Computed values

anatase TiO2 (101) (bulk I41/amd, free-standing slab, 6 cation layers), 2×1 cell, bare, 2 Gd on Ti sites and 1 O vacancy per 39 Å² cell, dopants in the outermost cation layer
functional: r²SCAN+rVV10
remark: not checked against measurements
average bond-vector distortion on doping, cation layer 1 counted from the dopant side: 0.88 Å
average bond-vector distortion on doping, cation layer 2 counted from the dopant side: 0.16 Å
average bond-vector distortion on doping, cation layer 3 counted from the dopant side: 0.06 Å
average bond-vector distortion on doping, cation layer 4 counted from the dopant side: 0.03 Å
average bond-vector distortion on doping, cation layer 5 counted from the dopant side: 0.01 Å
average bond-vector distortion on doping, cation layer 6 counted from the dopant side: 0.01 Å

SnO2 (P42/mnm) with Se on 4.17% of the Sn sites (1.1×10²¹ cm⁻³), periodic array of neutral dopants, at the undoped r2SCAN lattice
functional: r²SCAN
remark: not checked against measurements
mean linear eigenstrain of the cell: -0.029 %
c-axis strain ε_c for an unconstrained cell: -0.007 %
relative change in lattice parameter perpendicular to c at zero stress: -0.039 %
solute lattice expansion coefficient (linear strain per solute number density): -0.25 Å³
computed ΔE_g from dopant-induced strain only: 0.009 eV

amorphous phase of In-Ga-Zn-O with 1:3:6 cation stoichiometry, O atom (bonded to 1 In, 1 Ga and 1 Zn; 3.98 Å from the defect) at an O vacancy with one H 2.9 Å away (charge -1; as H on metal; the missing O was bonded to 1 Ga and 2 Zn; the metals nearest to the vacant site are Ga at 1.5 Å, Zn at 1.7 Å, Zn at 1.8 Å, Zn at 2.7 Å and Ga at 3.3 Å)
functional: r²SCAN
remark: not checked against measurements; a learned potential made the glass; metals trap two of the electrons, and in HSE06 such forms are almost never as stable as charge +1; without the cell's charged background, about 0.2 eV higher per unit of positive charge; with the core hole its sign may differ
initial-state oxygen 1s core-electron binding energy minus its mean value in the film without defects: -0.41 eV
initial-state chemical shift of the O 1s XPS binding energy from the same atom's defect-free value: -0.07 eV

thermal ALD of MoSi2 on Si-terminated hexagonal MoSi2(10-11) from Mo(N(CH3)2)4, then Si2Cl6, then H2, doses: 10 Pa for 2 s then 100 Pa for 10 s then 100 Pa for 10 s, with 5 s purges
functional: a mean-field microkinetic model on optB88-vdW//rev-vdW-DF2 (worse than guessing on published processes)
remark: this model missed its lab check; growth from the precursor alone may be false; the model has no sink for the precursor's carbon, so any that stays limits growth; saturation is unsure, as dense layers rebuild the surface; unlimited, CVD-like growth from an endless supply of gas, off the film's composition, with solid C favoured
net areal density of Mo atoms added per cycle at 200 °C: 3500 atoms/nm²
net areal density of Si atoms added per cycle at 200 °C: 0.016 atoms/nm²